Computed values

1. PbTe2Zn (R3m), 2D slab, 3-layer: DFT (LDA) (remark: doubtful) electron affinity 4.71 eV
2. TiS3 (P21/m), Cr substituting for S (site 3 of 3), 1 in 24: r2SCAN+rVV10 lattice constant a 5.131 Å, lattice constant b 3.376 Å, lattice constant c 8.702 Å, mean distance from the doped site to its 4 nearest neighbours 2.267 Å, change in volume per atom 0.345 %
3. Al2HfTi3 (P-3m1), tantalum replacing hafnium, 1/6 substitution: N12 density of states within about 0.4 eV of the Fermi level 1.017 states/eV per atom
4. Hf4IrRu3 (I4/mmm), (100) surface, 6.8 Å slab: HISS work function 4.45 eV